{"compound": "Rh₂S₆Ta₉", "space_group": "P6̄2m, No. 189", "method": "DFT-r2SCAN", "minimum tantalum–sulfur bond distance d_min [Å]": 2.37, "minimum rhodium–tantalum bond distance d_min [Å]": 2.57}
{"compound": "Ac₂N₆PaPu", "space_group": "P2₁/c, No. 14", "method": "DFT-r2SCAN", "minimum plutonium–nitrogen bond distance d_min [Å]": 2.07, "minimum protactinium–nitrogen bond distance d_min [Å]": 2.24, "minimum actinium–nitrogen bond distance d_min [Å]": 2.64}
{"compound": "Sr2GaSiP", "space_group": "P21/m", "method": "r2SCAN+rVV10", "minimum gallium–phosphorus bond distance d_min [Å]": 2.28, "minimum gallium–silicon bond distance d_min [Å]": 2.47, "minimum strontium–phosphorus bond distance d_min [Å]": 2.92}
{"compound": "Cl₃Lu", "space_group": "C2/m, No. 12", "method": "r2SCAN+rVV10", "minimum lutetium–chlorine bond distance d_min [Å]": 2.58}
{"compound": "Ba2ZnInN", "space_group": "P21/m", "method": "r2SCAN+rVV10", "minimum zinc–nitrogen bond distance d_min [Å]": 1.92, "minimum barium–nitrogen bond distance d_min [Å]": 2.67, "minimum zinc–indium bond distance d_min [Å]": 2.74}
{"compound": "Ge₃La₂Zn", "space_group": "Fmmm, No. 69", "method": "DFT-r2SCAN", "minimum zinc–germanium bond distance d_min [Å]": 2.40, "minimum lanthanum–germanium bond distance d_min [Å]": 3.29}
{"compound": "Al₂BaPt₃", "space_group": "P6/mmm, No. 191", "method": "DFT-r2SCAN", "minimum platinum–aluminum bond distance d_min [Å]": 2.57, "minimum barium–aluminum bond distance d_min [Å]": 3.35}
{"compound": "As₃Ca₄", "space_group": "Pbam, No. 55", "method": "r2SCAN+rVV10", "nearest-neighbour spacing d(As–As) [Å]": 2.51, "minimum calcium–arsenic bond distance d_min [Å]": 2.83}
{"compound": "MnRh₃Sc₂", "space_group": "Cmmm, No. 65", "method": "DFT-r2SCAN", "minimum scandium–rhodium bond distance d_min [Å]": 2.68, "minimum manganese–rhodium bond distance d_min [Å]": 2.72}
{"compound": "CsBaPuO4", "space_group": "I4mm", "method": "DFT-r2SCAN", "minimum plutonium–oxygen bond distance d_min [Å]": 1.98, "minimum barium–oxygen bond distance d_min [Å]": 2.80, "minimum cesium–oxygen bond distance d_min [Å]": 2.82}
{"compound": "Y2RhAl3", "space_group": "R-3m", "method": "DFT-r2SCAN", "minimum rhodium–aluminum bond distance d_min [Å]": 2.71, "minimum yttrium–aluminum bond distance d_min [Å]": 3.17}
{"compound": "CuNi₃Sn₄Sr₂", "space_group": "P4̄m2, No. 115", "method": "DFT-r2SCAN", "minimum nickel–tin bond distance d_min [Å]": 2.58, "minimum copper–tin bond distance d_min [Å]": 2.60, "minimum strontium–nickel bond distance d_min [Å]": 3.38}
{"compound": "La₈Sb₃SnTe₄", "space_group": "R3̄m, No. 166", "method": "r2SCAN+rVV10", "minimum lanthanum–tin bond distance d_min [Å]": 3.20, "minimum lanthanum–antimony bond distance d_min [Å]": 3.22, "minimum lanthanum–tellurium bond distance d_min [Å]": 3.29}
{"compound": "Ag₂Au₃Zn₈", "space_group": "C2/m, No. 12", "method": "DFT-r2SCAN", "nearest-neighbour spacing d(Zn–Zn) [Å]": 2.61, "minimum silver–zinc bond distance d_min [Å]": 2.63, "minimum gold–zinc bond distance d_min [Å]": 2.64}
{"compound": "Fe₂GaLa₂", "space_group": "Immm, No. 71", "method": "DFT-r2SCAN", "nearest-neighbour spacing d(Fe–Fe) [Å]": 2.58, "minimum iron–gallium bond distance d_min [Å]": 2.58, "minimum lanthanum–iron bond distance d_min [Å]": 3.11}
{"compound": "Ba₆BiBr₃Se₂", "space_group": "C2/m, No. 12", "method": "r2SCAN+rVV10", "minimum barium–selenium bond distance d_min [Å]": 3.26, "minimum barium–bromine bond distance d_min [Å]": 3.34, "minimum barium–bismuth bond distance d_min [Å]": 3.37}
{"compound": "Fe₈ZnZr₃", "space_group": "R3m, No. 160", "method": "DFT-r2SCAN", "nearest-neighbour spacing d(Fe–Fe) [Å]": 2.46, "minimum zirconium–iron bond distance d_min [Å]": 2.83, "minimum iron–zinc bond distance d_min [Å]": 2.85}
{"compound": "CoNiTi₂", "space_group": "P4/mmm, No. 123", "method": "DFT-r2SCAN", "minimum titanium–cobalt bond distance d_min [Å]": 2.58, "minimum titanium–nickel bond distance d_min [Å]": 2.59}
{"compound": "Mn2OF3", "space_group": "Cmcm", "method": "r2SCAN+U", "minimum manganese–oxygen bond distance d_min [Å]": 1.90, "minimum manganese–fluorine bond distance d_min [Å]": 2.02}
{"compound": "CCo₂GeY", "space_group": "Cmcm, No. 63", "method": "DFT-r2SCAN", "minimum cobalt–carbon bond distance d_min [Å]": 1.74, "minimum cobalt–germanium bond distance d_min [Å]": 2.39, "minimum yttrium–carbon bond distance d_min [Å]": 2.59}
{"compound": "As₂C₂MnTi₃", "space_group": "P3m1, No. 156", "method": "DFT-r2SCAN", "minimum manganese–carbon bond distance d_min [Å]": 2.10, "minimum titanium–carbon bond distance d_min [Å]": 2.14, "minimum manganese–arsenic bond distance d_min [Å]": 2.46, "minimum titanium–arsenic bond distance d_min [Å]": 2.61}
{"compound": "C₂₄H₂₄I₆N₁₂O₂", "space_group": "P1̄, No. 2", "method": "r2SCAN+rVV10", "minimum hydrogen–oxygen bond distance d_min [Å]": 1.03, "minimum carbon–hydrogen bond distance d_min [Å]": 1.08, "minimum carbon–nitrogen bond distance d_min [Å]": 1.33, "minimum hydrogen–iodine bond distance d_min [Å]": 2.92, "nearest-neighbour spacing d(I–I) [Å]": 2.94}
{"compound": "AgBa₂Sn₃", "space_group": "Fmmm, No. 69", "method": "DFT-r2SCAN", "minimum silver–tin bond distance d_min [Å]": 2.72, "minimum barium–tin bond distance d_min [Å]": 3.75}
{"compound": "Na₃O₃SeV", "space_group": "R3c, No. 161", "method": "DFT-r2SCAN", "minimum vanadium–oxygen bond distance d_min [Å]": 1.69, "minimum vanadium–selenium bond distance d_min [Å]": 2.36, "minimum sodium–oxygen bond distance d_min [Å]": 2.40}
{"compound": "CrFeNi₂", "space_group": "P4/mmm, No. 123", "method": "DFT-r2SCAN", "minimum iron–nickel bond distance d_min [Å]": 2.50, "nearest-neighbour spacing d(Cr–Cr) [Å]": 2.51}
{"compound": "Cu3CrSe4", "space_group": "I-42m", "method": "DFT-r2SCAN", "minimum chromium–selenium bond distance d_min [Å]": 2.35, "minimum copper–selenium bond distance d_min [Å]": 2.39}
{"compound": "Ti4NbFe5", "space_group": "P4/mmm", "method": "DFT-r2SCAN", "minimum titanium–iron bond distance d_min [Å]": 2.55, "minimum niobium–iron bond distance d_min [Å]": 2.64}
{"compound": "Pd₃SiSr", "space_group": "Imma, No. 74", "method": "DFT-r2SCAN", "minimum palladium–silicon bond distance d_min [Å]": 2.40, "minimum strontium–palladium bond distance d_min [Å]": 3.09}
{"compound": "Ho₃Na₃S₈Te", "space_group": "R3̄m, No. 166", "method": "DFT-r2SCAN", "minimum tellurium–sulfur bond distance d_min [Å]": 2.67, "minimum holmium–sulfur bond distance d_min [Å]": 2.72, "minimum sodium–sulfur bond distance d_min [Å]": 2.90}
{"compound": "Cl₅LiMgTl₂", "space_group": "Cmc2₁, No. 36", "method": "r2SCAN+rVV10", "minimum lithium–chlorine bond distance d_min [Å]": 2.28, "minimum magnesium–chlorine bond distance d_min [Å]": 2.46, "minimum thallium–chlorine bond distance d_min [Å]": 3.05}
{"compound": "LaMo₄O₁₄Y₃", "space_group": "P1̄, No. 2", "method": "r2SCAN+U", "minimum molybdenum–oxygen bond distance d_min [Å]": 2.00, "minimum yttrium–oxygen bond distance d_min [Å]": 2.21, "minimum lanthanum–oxygen bond distance d_min [Å]": 2.35}
{"compound": "Ba₂IrPaS₆", "space_group": "Fm3̄m, No. 225", "method": "DFT-r2SCAN", "minimum iridium–sulfur bond distance d_min [Å]": 2.36, "minimum protactinium–sulfur bond distance d_min [Å]": 2.58, "minimum barium–sulfur bond distance d_min [Å]": 3.50}